DFT results

* CHOH* on O-precovered Mo(110), 10.7 O nm⁻², 1.12 nm² surface supercell: RPBE//rev-vdW-DF2 (remark: the same calculation in rev-vdW-DF2 missed its lab check on clean surfaces; the layer has a lower arrangement that the search missed) formation energy referenced to gas-phase CH4, H2O and H2 2.14 eV
* SiBr2Cl adsorbed on the (10-12) facet of TaSi2 with Si as the terminating layer: rev-vdW-DF2 (remark: this method missed its lab check; some starts fell apart, so it may be short-lived) reaction energy of formation from gaseous HCl, SiH4, HBr and H2 -3.42 eV
* Ru(CH2C(CH)CH2)(cymene) adsorbed on Ru(0001), cymene: p-cymene: RPBE//rev-vdW-DF2 (remark: the same calculation in rev-vdW-DF2 missed its lab check) formation energy E_f with respect to solid ruthenium and gaseous CH4 and H2 15.01 eV
* cyclo-[C(CHCH3)CCHCHCH] on Si-terminated NiSi2(111): rev-vdW-DF2 (remark: this method missed its lab check) ΔE_form (ref. CH4(g) and H2(g)) 6.89 eV